Q: What does r²SCAN give for AgCdGaTe2Se (Cc) (-1.5% biaxial strain in the (100) plane)?
A: The elastic strain energy is 3.682 meV/atom and the ⟨σ_∥⟩ (tension positive) is -1.244 GPa.

Q: What does MACE-MPA-0 (machine-learned potential) give for rhombohedral Mg₃IrO₆ (R-3) (biaxially strained by -2% in the (0001) plane)?
A: The elastic strain energy is 5.644 meV/atom and the ⟨σ_∥⟩ (tension positive) is -4.075 GPa.

Task: estimate the rev-vdW-DF2 result for a 2D form of SnSeTe (biaxially strained in plane by +3%).
Answer: elastic strain energy 11.99 meV/atom and mean in-plane stress (σ_xx + σ_yy)/2 (negative in compression) 2.526 N/m

Q: What does rev-vdW-DF2 give for trigonal Sn₂PtTe₆ (P-3m1) (biaxially strained by -1.2% in the (10-10) plane) (remark: doubtful)?
A: The elastic strain energy is 1.800 meV/atom.

Task: estimate the r²SCAN result for TiAu4 (I4/m) (-3% uniaxial strain along [110]).
Answer: elastic strain energy 5.198 meV/atom and σ (uniaxial, tension positive) -3.099 GPa

Q: What does SevenNet-0 (machine-learned potential) give for triclinic Ag₅Al₄ (P-1) (+1.5% [001] uniaxial strain, lateral dimensions fixed)?
A: The elastic strain energy is 1.314 meV/atom and the σ (uniaxial, tension positive) is 1.613 GPa.

Q: What does r²SCAN give for orthorhombic Al₂InAs₃ (Cmc2₁) (-0.75% axial strain in the [001] direction)?
A: The elastic strain energy is 0.574 meV/atom and the σ (uniaxial, tension positive) is -1.001 GPa.

Task: estimate the PET-OMAD-S (machine-learned potential) result for Cd2Zn5Te7 (R3m) (+0.5% biaxial strain in the (0001) plane).
Answer: elastic strain energy 0.434 meV/atom and ⟨σ_∥⟩ (tension positive) 0.450 GPa

Q: What does r²SCAN give for Pt2Mo-type VNi2 (Immm) (+3.6% biaxial strain in the (001) plane) (remark: doubtful)?
A: The elastic strain energy is 36.97 meV/atom.

Q: What does GFN1-xTB (tight binding) give for InGaAl5P7 (R3m) (+2% biaxial strain in the (0001) plane)?
A: The elastic strain energy is 7.673 meV/atom and the ⟨σ_∥⟩ (tension positive) is 2.683 GPa.

Q: What does PBEsol give for Mg2AlBiO6 (R3) (+1.6% biaxial strain in the (0001) plane, other dimensions held)?
A: The elastic strain energy is 6.222 meV/atom and the ⟨σ_∥⟩ (tension positive) is 6.098 GPa.

Task: estimate the GFN1-xTB (tight binding) result for NbCo2NiSi5 (P3m1) (+0.5% uniaxial strain along [1-100]).
Answer: elastic strain energy 0.090 meV/atom and σ (uniaxial, tension positive) 0.517 GPa

Task: estimate the CHGNet 0.3.0 (machine-learned potential) result for orthorhombic ordered Ge₁.₅Si₁.₅C (Pmm2) (-1.2% axial strain in the [001] direction) (remark: doubtful: it relaxed to a cell whose proportions differ from the given one's by over 8%).
Answer: elastic strain energy 0.552 meV/atom and σ (uniaxial, tension positive) -1.001 GPa

Q: What does PET-OMat-S (machine-learned potential) give for orthorhombic Ga₆AlPSb₆ (Imm2) (biaxially strained by -3% in the (001) plane)?
A: The elastic strain energy is 13.74 meV/atom and the ⟨σ_∥⟩ (tension positive) is -2.667 GPa.

Task: estimate the PBEsol result for monoclinic Ba₆Se₄S (C2/m) (biaxially strained by +1% in the (100) plane).
Answer: elastic strain energy 1.036 meV/atom and ⟨σ_∥⟩ (tension positive) 0.510 GPa

Q: What does PBEsol give for rhombohedral ZnIn₄P₄Se (R3m) (biaxially strained by +2.4% in the (0001) plane)?
A: The elastic strain energy is 11.47 meV/atom and the ⟨σ_∥⟩ (tension positive) is 3.020 GPa.